Calculated properties

At the DFT (LDA) level, polar orthorhombic (Pca21) Hf0.75Zr0.25O2 (stress-free, one quasi-random Hf24Zr8O64 cell, uniform polarization reversal with the polar and spacer layers swapping roles) (remark: the same calculation in r2SCAN+rVV10 missed its lab check; another path to the same state is lower; real films switch at far lower fields) shows an Ec (intrinsic, max. path slope, forward) of 22.2 MV/cm and an ideal coercive field from the steepest point of the switching energy profile, backward of 22.2 MV/cm. At the DFT-PBEsol level, polar orthorhombic (Pca21) Hf0.5Zr0.5O2 ((111) film at -1% biaxial strain, one quasi-random Hf16Zr16O64 cell, uniform polarization reversal through the tetragonal structure) (remark: the same calculation in r2SCAN+rVV10 missed its lab check; real films switch at far lower fields) shows an Ec (intrinsic, max. path slope, forward) of 13.5 MV/cm and an ideal coercive field from the steepest point of the switching energy profile, backward of 13.9 MV/cm. According to DFT (LDA), polar orthorhombic (Pca21) HfO2 with Ti on 6.25% of the cation sites (stress-free, one quasi-random Hf30Ti2O64 cell, uniform polarization reversal with the polar and spacer layers swapping roles) (remark: the same calculation in r2SCAN+rVV10 missed its lab check; real films switch at far lower fields) has an Ec (intrinsic, max. path slope, forward) of 18.2 MV/cm and an ideal coercive field from the steepest point of the switching energy profile, backward of 18.2 MV/cm. At the DFT-PBEsol level, polar o-phase ZrO₂ with Ge on 6.25% of cation sites, the dopants occupying neighbouring cation planes one after another, perpendicular to the Pca2_1 c axis (Zr₃₀Ge₂O₆₄ cell, zero applied stress, homogeneous P reversal with polar → spacer and spacer → polar layer transformation) (remark: the same calculation in r2SCAN+rVV10 missed its lab check; real films switch at far lower fields) shows an Ec (intrinsic, max. path slope, forward) of 5.1 MV/cm and an ideal coercive field from the steepest point of the switching energy profile, backward of 7.7 MV/cm. At the DFT (LDA) level, polar orthorhombic (Pca21) HfO2 with Al on 12.5% of the cation sites and compensating vacancies on 3.12% of the O sites, with the dopants filling adjacent cation planes in turn, normal to the polar phase's a axis (stress-free, Hf28Al4O62 cell, uniform polarization reversal with oxygen crossing the cation planes, through Pbcm) (remark: the same calculation in r2SCAN+rVV10 missed its lab check; real films switch at far lower fields) shows an Ec (intrinsic, max. path slope, forward) of 17.7 MV/cm and an ideal coercive field from the steepest point of the switching energy profile, backward of 12.9 MV/cm. At the DFT-r2SCAN level, polar orthorhombic (Pca21) HfO₂ with Mg on 6.25% of the cation sites and compensating vacancies on 3.12% of the O sites (zero pressure, single Hf₃₀Mg₂O₆₂ SQS realization, uniform (no nucleation or domain walls) switching through the tetragonal phase) (remark: the same calculation in r2SCAN+rVV10 missed its lab check; the tetragonal structure is distorted; real films switch at far lower fields) shows an Ec (intrinsic, max. path slope, forward) of 14.4 MV/cm and an ideal coercive field from the steepest point of the switching energy profile, backward of 12.1 MV/cm. According to r2SCAN+rVV10, wurtzite GaN with 8.33% Y on the cation sublattice (biaxially strained (0%) (0001) film, single Ga₄₄Y₄N₄₈ SQS, coherent polarization reversal through the layered hexagonal phase) (remark: this method missed its lab check; real films switch at far lower fields) has an Ec (intrinsic, max. path slope, forward) of 41.4 MV/cm and an ideal coercive field from the steepest point of the switching energy profile, backward of 41.5 MV/cm. At the DFT (LDA) level, polar orthorhombic (Pca21) ZrO₂ with Mn on 6.25% of the cation sites and compensating vacancies on 3.12% of the O sites (zero pressure, single Zr₃₀Mn₂O₆₂ SQS realization, uniform (no nucleation or domain walls) switching through the tetragonal phase) (remark: the same calculation in r2SCAN+rVV10 missed its lab check; probably an upper bound; real films switch at far lower fields) shows an Ec (intrinsic, max. path slope, forward) of 7.2 MV/cm and an ideal coercive field from the steepest point of the switching energy profile, backward of 6.0 MV/cm. According to r2SCAN+rVV10, cerium-doped ZrO₂ in the polar Pca2_1 phase, Ce on 6.25% of cation sites ((001) thin film, in-plane biaxial strain 0%, one Zr₃₀Ce₂O₆₄ quasirandom supercell, homogeneous ferroelectric switching with the path passing through the tetragonal polymorph) (remark: this method missed its lab check; real films switch at far lower fields) has an Ec (intrinsic, max. path slope, forward) of 8.8 MV/cm and an ideal coercive field from the steepest point of the switching energy profile, backward of 8.5 MV/cm. According to r2SCAN+rVV10, polar orthorhombic (Pca21) Hf₀.₅Zr₀.₅O₂ with Sb on 12.5% of the cation sites and compensating vacancies on 3.12% of the O sites (zero pressure, single Hf₁₄Zr₁₄Sb₄O₆₂ SQS realization, uniform (no nucleation or domain walls) switching through the tetragonal phase) (remark: this method missed its lab check; real films switch at far lower fields) has an Ec (intrinsic, max. path slope, forward) of 15.4 MV/cm and an ideal coercive field from the steepest point of the switching energy profile, backward of 8.8 MV/cm. At the DFT (LDA) level, titanium-doped Hf₀.₅Zr₀.₅O₂ in the polar Pca2_1 phase, Ti on 3.12% of cation sites (no applied stress, Zr₁₆Hf₁₅TiO₆₄ quasirandom supercell (one configuration), homogeneous reversal via polar-spacer layer interchange) (remark: the same calculation in r2SCAN+rVV10 missed its lab check; another path to the same state is lower; real films switch at far lower fields) shows an Ec (intrinsic, max. path slope, forward) of 20.6 MV/cm and an ideal coercive field from the steepest point of the switching energy profile, backward of 20.4 MV/cm. According to DFT-r2SCAN, wurtzite GaN doped with 16.7% Sc on the cation sites, with the dopants aligned in continuous columns along the c axis (Ga₄₀Sc₈N₄₈ cell at zero stress, uniform ferroelectric switching through the h-BN-like structure) (remark: the same calculation in r2SCAN+rVV10 missed its lab check; real films switch at far lower fields) has an Ec (intrinsic, max. path slope, forward) of 34.3 MV/cm and an ideal coercive field from the steepest point of the switching energy profile, backward of 34.4 MV/cm.